1. Mn<sub>2</sub>Fe<sub>3</sub>Pt<sub>2</sub>Pd (Pmm2, orthorhombic): DFT (r2SCAN) (remark: not the ground state; doubtful: it relaxed to a cell whose proportions differ from the given one's by over 8%) formation energy -0.31 eV/atom
2. BiScTe<sub>3</sub> (R3m, rhombohedral): PET-OMAD-S (machine-learned potential) elastic constant C11 39.83 GPa, elastic constant C12 24.80 GPa, elastic constant C13 22.86 GPa, elastic constant C33 38.86 GPa, elastic constant C44 -0.61 GPa
3. Rb<sub>2</sub>BaCd<sub>2</sub>S<sub>4</sub> (C2/m, monoclinic): v2-sregTM calculated smallest direct gap 1.866 eV
4. PbZnSSe (P2/m, monoclinic): DFT (r2SCAN) density of states within about 0.2 eV of the Fermi level 0.179 states/eV per atom
5. C4H8N2S2 (C2/c): HSE06+D3 shortest distance from S to its first shell of neighbours 1.801 Å, longest distance from S to its first shell of neighbours 1.846 Å
6. C8H14O6Se2 (P-1): r²SCAN+D3(BJ) volume 9.1 Å³/atom
7. ordered Zr<sub>1.5</sub>Ti<sub>1.5</sub>Ir (R32, rhombohedral): DFT (r2SCAN) volume 17.8 Å³/atom
8. SrBaBi (I4/mmm, tetragonal): DFT (r2SCAN) formation energy -0.93 eV/atom
9. Ga7AlTeSe7 (P3m1), +1% uniaxial strain along [1-100]: PBEsol+D3(BJ) calculated band gap 0.54 eV
10. FeGaAl (I4mm): DFT (r2SCAN) volume 12.5 Å³/atom
11. CuV<sub>3</sub>O<sub>8</sub> (C2/m, monoclinic): SevenNet-l3i5 (machine-learned potential) (remark: without LO-TO splitting) highest zone-center phonon 877 cm-1
12. Ti<sub>3</sub>Cu<sub>2</sub>AgS<sub>8</sub> (R-3m, rhombohedral): DFT (LDA) density of states within about 0.4 eV of the Fermi level 0.420 states/eV per atom
13. LaAg<sub>5</sub>Te<sub>4</sub> (C2/m, monoclinic): DFT-PBEsol formation energy -0.36 eV/atom
14. K2MnCl4Br2 (I4/mmm), +2.4% uniaxial strain along [001]: N12 volume 27.7 Å³/atom
15. MgCo6GaC2 (Fm-3m), -1.5% uniaxial strain along [111]: DFT (r2SCAN) magnetic moment 0.52 μB/atom
16. Ag<sub>6</sub>AsPS<sub>8</sub> (Pm, monoclinic): MS0 (remark: doubtful: it includes the strain energy of another functional's geometry) formation energy -0.13 eV/atom